We ran harmonic transition-state theory on optB88-vdW//rev-vdW-DF2 on the reaction Ru(acac)(CO)2* → Ru(CO)2* + acac* on Ru(10-15) (acac: acetylacetonate) (remark: the same calculation in rev-vdW-DF2 missed its lab check on barriers; the barrier may be far too high, as the path may not begin at the reactant's lowest pose; DFT didn't follow the whole path) and found that its log10 of the forward rate constant in s⁻¹ (200 °C) is 4.4, its log10 of the forward rate constant in s⁻¹ (300 °C) is 5.9, its log10 of the forward rate constant in s⁻¹ (400 °C) is 7.0 and its log10 of the backward rate constant in s⁻¹ (300 °C, per site at unit coverages) is 2.2.